Simulation summary

When a native sulfur interstitial (S_i) in 2H-SnS2 is calculated with the study of a defect in DD-RSH-CAM (with r2SCAN+rVV10's lattice and size correction), the defect's donor level by DD-RSH-CAM, below the conduction-band bottom is 1.62 eV and the defect's deepest level by DD-RSH-CAM, from the nearer band edge is 1.17 eV.

When scheelite-type SrZnF4 is calculated with r2SCAN+rVV10, the bulk modulus is 68 GPa.

We ran r2SCANh on Ba12Sr4HfTi15O48 (R3m) and found that its net magnetic moment is 0.00 μB per atom.

We ran DFT (r2SCAN) on TlV4O10 (C2/m, No. 12) (remark: the magnetic order is undecided) and found that its net magnetic moment is 0.00 μB per atom.